Calculated properties

## monoclinic In₃Ni₂Sr₃ (C2/m)
r2SCAN results
calculated band gap: 0.00 eV

## rhombohedral Al₃FeMo₂ (R-3m)
r2SCAN results
density: 6.52 g/cm³
energy above competing phases: 93 meV/atom
cohesive energy: 4.66 eV/atom
states at Fermi level: 0.57 per eV per atom

## tetragonal Co₄Ce₃CaSi₄ (P4mm)
r2SCAN results
magnetic moment: 0.02 μB per atom

## orthorhombic InCuSeS (I2₁2₁2₁)
derived from HSE06, and from the study of doping limits (r2SCAN, against HSE06's band edges) results
span between the two doping limits: 1.36 eV

## monoclinic OsCo₅Ni₁₀Te₃₂ (C2/m)
r2SCAN results
shear modulus: 17 GPa
Young's modulus: 45 GPa

## monoclinic ordered Mg₀.₈Zn₀.₂S (P2/m)
r2SCAN+rVV10 results
formation energy: -1.50 eV per atom

## monoclinic ordered Na₀.₅Li₀.₅BiSe₂ (P2/m)
G0W0 with spin-orbit coupling results
calculated band gap: 1.23 eV

## orthorhombic V₂NaO₅ (Pmmn)
r2SCAN results
bulk modulus: 60 GPa

## monoclinic AuPbAgO₂ (C2/c)
r2SCAN results
density: 10.07 g/cm³
energy above competing phases: 25 meV/atom
cohesive energy: 3.54 eV/atom

## TlScO2(OH)2 (Pm)
r2SCAN+rVV10 results
magnetic moment: 0.00 μB per atom

## monoclinic BeCd₂Te₃ (P2₁/c)
r2SCAN+rVV10 results
density: 5.53 g/cm³
energy above competing phases: 53 meV/atom
cohesive energy: 2.79 eV/atom

## PaOs2Si2 (I4/mmm)
r2SCAN results
remark: the magnetic order is undecided
magnetic moment: 0.04 μB per atom